DFT results

With r2SCAN, we obtain for vacant O site in amorphous InGaZnO4 (3 K/ps quench) (mean of O bonded to 2 In and 1 Ga) (remark: a learned potential made the glass; not checked against measurements) an E − ⟨E⟩ over O sites at q = +2 of -0.09 eV.